{"compound": "Sr₂La₃Ti₂V₂N₁₀", "space_group": "No. 139", "method": "r2SCAN meta-GGA", "volume [Å³/atom]": 14.1}